Simulation summary

formula & symmetry & case & functional & decrease in step formation energy per step period upon structural relaxation [meV] & additional missing neighbours per period along the step compared with the terraces (within 3.28 Å) & unit cell length along the step edge [Å] & step height [Å] \\
\hline
W & Im$\bar{3}$m & step along [010] on the (100) surface, unreconstructed, one layer high, from the vicinal (501) surface with terraces 7.9 Å wide & GGA-PBEsol & 91 & 1 & 3.16 & 1.58 \\